First-principles data

compound; space group; system; functional; remark; result
PbSrAsSbO6; F-43m; -; HSE06; doubtful: two programs disagree under PBEsol; calculated minimum direct band gap 2.503 eV
ZnAlInS2Te2; C2; -; PET-MAD-S 1.6 (machine-learned potential); -; "Hill-averaged shear modulus GH 21.05 GPa; polycrystalline Young's modulus (Hill) 53.28 GPa; polycrystalline Poisson's ratio ν (Hill average) 0.266; speed of sound (longitudinal, polycrystalline) 3.824 km/s; polycrystalline transverse sound velocity 2.160 km/s; θD from the mean sound velocity 236.5 K"
trigonal Ga2LaSi2; #164; -; PBEsol; -; electronic density of states near the Fermi level (within about 0.2 eV) 0.415 states/eV per atom
monoclinic Nb4PtRu5; #12; -; PET-MAD-S 1.6 (machine-learned potential); without LO-TO splitting; highest optical phonon frequency at Γ 237 cm-1
tetragonal Nb2Ru3Ti2W; #107; -; PBEsol; -; "electronic density of states near the Fermi level (within about 0.4 eV) 0.614 states/eV per atom; Hill-averaged shear modulus GH 89.99 GPa; polycrystalline Young's modulus (Hill) 240.0 GPa; maximum zone-centre phonon frequency ω_max of the modelled cell 314.2 cm-1; total energy with respect to the P4mm configuration with 17% unlike-atom pairs -17.18 meV atom⁻¹; polycrystalline Poisson's ratio ν (Hill average) 0.334"
monoclinic Li2PbS2Se2Sn; #3; 44% unlike-species pairs, P2 ordering; AM05; doubtful: it includes the strain energy of another functional's geometry; energy relative to the C2 ordering 4.851 meV atom⁻¹
hexagonal B2Fe3Ho; #191; -; PBEsol; -; V/N 11 Å³ per atom
orthorhombic Au5Co; #65; -; EAM (force field); not the ground state; V/N 16 Å³ per atom